Simulation summary

compound & space group & system & functional & result \\
\hline
SbCl$_{3}$ & R$\bar{3}$ & under 1 GPa pressure & rev-vdW-DF2 & volume 29.0 Å³ per atom \\
ZrTi$_{3}$Si$_{4}$ & P2$_{1}$/m & uniaxial [010] strain of +2.25% & r2SCAN & longest distance from Zr to its first shell of neighbours 2.833 Å; mean transverse strain -0.620 % \\